First-principles data

## hexagonal GaHfRu (space group P6̄2m)
r²SCAN results
bulk modulus: 191 GPa

## rhombohedral Ag₂Ba₃ (space group R3̄)
r2SCAN+rVV10 results
bulk modulus: 17 GPa

## delafossite AgLuO₂
r2SCAN+rVV10 results
bulk modulus: 127 GPa

## Al4Sb3P (space group I-42m)
r2SCAN+rVV10 results
bulk modulus: 64 GPa